DFT results

r²SCAN run on tetragonal Mg5Rh4Cu (No. 123) (remark: metallic, and in good metals electrons carry most of the heat) finished: Pugh's ratio B/G = 1.90, P-wave velocity VP = 5.41 km s⁻¹, shear sound velocity = 3.01 km s⁻¹, mean acoustic wave velocity = 3.35 km s⁻¹, Debye characteristic temperature = 406 K, κL,min = 1.1 W m-1 K-1
r²SCAN run on tetragonal CaFeRuAs2 (No. 119) (remark: metallic, and in good metals electrons carry most of the heat) finished: Pugh's ratio B/G = 3.73, P-wave velocity VP = 4.17 km s⁻¹, shear sound velocity = 1.85 km s⁻¹, mean acoustic wave velocity = 2.09 km s⁻¹, Debye characteristic temperature = 235 K, κL,min = 0.63 W m-1 K-1
r2SCAN+U run on orthorhombic Y3FeO6 (No. 36) finished: Pugh's ratio B/G = 2.25, P-wave velocity VP = 6.73 km s⁻¹, shear sound velocity = 3.56 km s⁻¹, mean acoustic wave velocity = 3.97 km s⁻¹, Debye characteristic temperature = 499 K, κL,min = 1.4 W m-1 K-1
r²SCAN run on tetragonal Sr2Mg3In4Al (No. 115) (remark: metallic, and in good metals electrons carry most of the heat) finished: Pugh's ratio B/G = 1.80, P-wave velocity VP = 3.97 km s⁻¹, shear sound velocity = 2.24 km s⁻¹, mean acoustic wave velocity = 2.50 km s⁻¹, Debye characteristic temperature = 248 K, κL,min = 0.52 W m-1 K-1
r2SCAN+rVV10 run on monoclinic Ba2GeBiAs (No. 11) (remark: metallic, and in good metals electrons carry most of the heat) finished: Pugh's ratio B/G = 2.91, P-wave velocity VP = 2.64 km s⁻¹, shear sound velocity = 1.28 km s⁻¹, mean acoustic wave velocity = 1.44 km s⁻¹, Debye characteristic temperature = 130 K, κL,min = 0.26 W m-1 K-1
r²SCAN run on tetragonal ScAu5Zn4 (No. 123) (remark: metallic, and in good metals electrons carry most of the heat) finished: Pugh's ratio B/G = 4.15, P-wave velocity VP = 3.60 km s⁻¹, shear sound velocity = 1.54 km s⁻¹, mean acoustic wave velocity = 1.74 km s⁻¹, Debye characteristic temperature = 204 K, κL,min = 0.58 W m-1 K-1
r²SCAN run on tetragonal ScMg5Pd4 (No. 123) (remark: metallic, and in good metals electrons carry most of the heat) finished: Pugh's ratio B/G = 2.63, P-wave velocity VP = 4.68 km s⁻¹, shear sound velocity = 2.35 km s⁻¹, mean acoustic wave velocity = 2.63 km s⁻¹, Debye characteristic temperature = 304 K, κL,min = 0.78 W m-1 K-1
r2SCAN+rVV10 run on GeAs (R3m) finished: Pugh's ratio B/G = 1.42, P-wave velocity VP = 3.72 km s⁻¹, shear sound velocity = 2.24 km s⁻¹, mean acoustic wave velocity = 2.48 km s⁻¹, Debye characteristic temperature = 255 K, κL,min = 0.55 W m-1 K-1
r2SCAN+rVV10 run on monoclinic BaLaI4 (No. 15) (remark: metallic, and in good metals electrons carry most of the heat) finished: Pugh's ratio B/G = 2.03, P-wave velocity VP = 2.77 km s⁻¹, shear sound velocity = 1.51 km s⁻¹, mean acoustic wave velocity = 1.68 km s⁻¹, Debye characteristic temperature = 145 K, κL,min = 0.27 W m-1 K-1
r²SCAN run on tetragonal ordered LaGa0.5Al3.5 (No. 115) (remark: metallic, and in good metals electrons carry most of the heat) finished: Pugh's ratio B/G = 2.66, P-wave velocity VP = 5.04 km s⁻¹, shear sound velocity = 2.52 km s⁻¹, mean acoustic wave velocity = 2.83 km s⁻¹, Debye characteristic temperature = 304 K, κL,min = 0.73 W m-1 K-1
r2SCAN+rVV10 run on tetragonal Sn4AsTe3 (No. 123) (remark: metallic, and in good metals electrons carry most of the heat) finished: Pugh's ratio B/G = 2.23, P-wave velocity VP = 3.51 km s⁻¹, shear sound velocity = 1.86 km s⁻¹, mean acoustic wave velocity = 2.08 km s⁻¹, Debye characteristic temperature = 200 K, κL,min = 0.42 W m-1 K-1
r2SCAN+rVV10 run on monoclinic ordered RuTe0.5Se1.5 (No. 6) (remark: metallic, and in good metals electrons carry most of the heat) finished: Pugh's ratio B/G = 1.59, P-wave velocity VP = 3.45 km s⁻¹, shear sound velocity = 2.02 km s⁻¹, mean acoustic wave velocity = 2.24 km s⁻¹, Debye characteristic temperature = 241 K, κL,min = 0.55 W m-1 K-1